Simulation summary

Compound; Case; Method; Ga-O(carboxyl) bond order (Wiberg)
Ga(C2O4)3³⁻ (aq); "octahedral, singlet, ligand bound by 6 carboxyl O; ligand, in any protonation state: oxalate"; ωB97M-V/SMD//B3LYP-D4 with no outer waters; 0.40